Computed values

rev-vdW-DF2 gives fluorine-assisted abstraction H$_{2}$O* + F* → HF* + OH* on Ir(111) precovered with 13.6 F per nm² (1.03 nm² cell) (remark: this method missed its lab check on clean surfaces' barriers; the barrier may be too low, as DFT didn't follow the whole path) an activation barrier from the separately adsorbed reactants of 0.62 eV.
transition-state theory on r²SCAN+rVV10 predicts that the reaction O-H* + HfCp2Cl2 → O-Hf(C5H5)2Cl* + HCl (HfCp2Cl2 = dichlorobis(cyclopentadienyl)hafnium) at a full inhibitor layer of bis(dimethylamino)dimethylsilane (bound by SiMe2(NMe2)2 + H* → SiC4H12N* + C2H7N; 2.1 per nm²) on amorphous SiO$_{2}$ film surface with an areal OH density of 4.1/nm² (1.45 nm² cell, gas at 10 Pa) (remark: not checked against measurements; an unconfirmed saddle; one patch of a glass that a learned potential made; the slab has a lower form; with estimated vibrations) has a Arrhenius activation energy of the reaction from the adsorbed state (250 °C) of 1.60 eV, a log10 of the prefactor of the reaction from the adsorbed state in s⁻¹ (250 °C) of 10.6, a log10 of the rate constant of the reaction from the adsorbed state in s⁻¹ (250 °C) of -4.9, a log10 of the reverse rate constant in s⁻¹ (250 °C) of 11.3 and a log10 of the reaction probability per collision (250 °C) of -15.3.
transition-state theory with Eckart tunneling on r²SCAN-D4//ωB97X-D3(BJ) gives gas-phase ligand exchange between SiHCl$_{3}$ and Al(C$_{2}$H$_{5}$)$_{3}$ to form SiHCl$_{2}$CH$_{2}$CH$_{3}$ and Al(C$_{2}$H$_{5}$)$_{2}$Cl (remark: not checked against measurements) a log10 of the rate constant in cm³ molecule⁻¹ s⁻¹ (100 °C, high-pressure limit) of -23.5, a log10 of the rate constant in cm³ molecule⁻¹ s⁻¹ (200 °C, high-pressure limit) of -21.9, a log10 of the rate constant in cm³ molecule⁻¹ s⁻¹ (300 °C, high-pressure limit) of -20.8 and a log10 of the rate constant in cm³ molecule⁻¹ s⁻¹ (400 °C, high-pressure limit) of -20.1.
r²SCAN with half a core hole gives an O atom (neighbours Zn at 1.87 Å (which has 4 O), In at 2.03 Å (5 O), In at 2.14 Å (6 O); 2.9 Å from the defect) at an O vacancy (charge +2; the missing O was bonded to 2 In and 1 Ga; nearest metals In at 2.2 Å, Ga at 2.5 Å, Zn at 3.2 Å, Zn at 3.3 Å and In at 3.3 Å) in amorphous In-Ga-Zn oxide (In:Ga:Zn = 5:1:6) (remark: such values missed their lab check; a learned potential made the glass; includes a lasting rearrangement of the glass) a shift of the onset of the O K-edge absorption (relative to the same atom without the defect) of -0.36 eV and a shift of the centroid of the O K-edge absorption (relative to the same atom without the defect) of 0.01 eV.
scalar-relativistic CCSD(T) predicts that an isolated Rh⁰–Hf⁰ atom pair (lowest electronic state found, relative to the separate atoms) (remark: not checked against measurements; less sure, as one determinant describes the pair poorly) has an interaction energy (0.6 Å apart) of 1891.0 eV.
HSE06 gives fluorine on the arsenic site in AlAs (with the pure elements as reservoirs) (remark: not checked against measurements) a formation energy with Fermi level in mid gap of -0.93 eV, a most stable charge with Fermi level in mid gap of 0.00 e, a formation energy with Fermi level at valence band top (charge +2) of -2.66 eV and a formation energy with Fermi level at valence band top (charge 0) of -0.93 eV.
HSE06 predicts that O-deficient site (V_O) with added H close to the a-HfO$_{2}$/a-In$_{2}$O$_{3}$ interface (0.6 Å into the amorphous In2O3 from interface 1) (remark: one site in one model; a lower structure may be missing; the passivant doesn't stay bonded at the defect; includes a wider rearrangement of the stack; not checked against measurements) has a binding energy (positive if bound) relative to interstitial H 4.9 Å into the amorphous In2O3 (Fermi level at the VBM of amorphous In2O3) of 0.50 eV and a binding energy (positive if bound) relative to interstitial H 4.9 Å into the amorphous In2O3 (Fermi level at the CBM of amorphous In2O3) of 0.50 eV.
rev-vdW-DF2 predicts that Co(CH3C(CH2)CH3)(tmeda)Cl adsorbed on Al/Co-terminated CoAl(110) (tmeda: tetramethylethylenediamine) (remark: a bond is so stretched that an adsorbate may be little more than its pieces) has a shortest bond from adsorbate Cl to surface Co of 2.32 Å, a shortest bond from adsorbate Cl to surface Al of 2.79 Å, a longest Co-C bond length within the adsorbate of 2.00 Å, a C-H bond length within the adsorbate of 1.20 Å, a longest C-C bond length within the adsorbate of 1.53 Å and a longest C-N bond length within the adsorbate of 1.49 Å.